Calculations on stannite Cu2CoGeSe4 with SOGGA (remark: not the ground state) yield an enthalpy of formation of -0.14 eV atom⁻¹. Calculations on MgIn2ZnSn2 (Ibam) with optB88-vdW (remark: doubtful: it includes the strain energy of another functional's geometry) yield an enthalpy of formation of 0.00 eV atom⁻¹. With SevenNet-l3i5 (machine-learned potential), we obtain for Sr6TaO8 (Fm-3m) an enthalpy of formation of -2.74 eV atom⁻¹. With PET-MAD-S 1.6 (machine-learned potential), we obtain for Au3Ga2 (P-3m1) an enthalpy of formation of -0.14 eV atom⁻¹. Calculations on YCd4 (Pmma) with PBEsol yield an enthalpy of formation of -0.23 eV atom⁻¹. Calculations on La2NiZnO6 (R-3) with rSCAN (remark: doubtful: it includes the strain energy of another functional's geometry) yield an enthalpy of formation of -2.59 eV atom⁻¹. With PET-OMat-S (machine-learned potential), we obtain for NbMoN2 (P-6m2) an enthalpy of formation of -0.76 eV atom⁻¹. With HSE06, we obtain for MoAg (Pm-3m) (remark: doubtful: it includes the strain energy of another functional's geometry) an enthalpy of formation of 1.18 eV atom⁻¹. Calculations on RuTi2O6 (P312) with SevenNet-l3i5 (machine-learned potential) yield an enthalpy of formation of -2.24 eV atom⁻¹. Calculations on AuAgBr5 (C2/m) with r²SCAN yield an enthalpy of formation of -0.37 eV atom⁻¹. Calculations on Nb3IrNi3Si5 (R3m) with MACE-MPA-0 (machine-learned potential) yield an enthalpy of formation of -0.31 eV atom⁻¹. Calculations on LGSe (LiGaSe2) (P-4m2) with SevenNet-0 (machine-learned potential) yield an enthalpy of formation of -0.90 eV atom⁻¹. With PBEsol, we obtain for Hf2PtSi2 (Immm) an enthalpy of formation of -1.02 eV atom⁻¹. Calculations on Ca2GaTe4 (P21/m) with PBEsol yield an enthalpy of formation of -0.94 eV atom⁻¹. With r²SCAN, we obtain for Sr3Cu2Zn2Sb4 (P-3m1) an enthalpy of formation of -0.74 eV atom⁻¹. Calculations on CsClF6 (R-3) with PET-MAD-S 1.6+D3(BJ) (machine-learned potential) yield an enthalpy of formation of -1.35 eV atom⁻¹. With PBEsol, we obtain for tantalum carbide (TaC) (P63/mmc) an enthalpy of formation of -0.45 eV atom⁻¹. In the lab, TaC (Fm-3m) shows a formation enthalpy of -144.1 kJ/mol (298 K). Calculations on Chevrel-phase Mo3Se4 with PBEsol yield an enthalpy of formation of -0.56 eV atom⁻¹. Calculations on antiperovskite Yb3AlC (Pm-3m) with r²SCAN yield an enthalpy of formation of 0.01 eV atom⁻¹. With LDA, we obtain for SnSeHBr (R3m) an enthalpy of formation of -0.08 eV atom⁻¹. Calculations on BaAl4Se7 (C2/c) with PBEsol yield an enthalpy of formation of -1.02 eV atom⁻¹. Calculations on Zr6AuBi2 (P-62m) with LAK (remark: doubtful: it includes the strain energy of another functional's geometry) yield an enthalpy of formation of -0.34 eV atom⁻¹. With HSE06, we obtain for SrRuCuZn (R3m) an enthalpy of formation of 0.07 eV atom⁻¹. With RPA@r²SCAN, we obtain for NbZrB2 (Amm2) an enthalpy of formation of -0.78 eV atom⁻¹.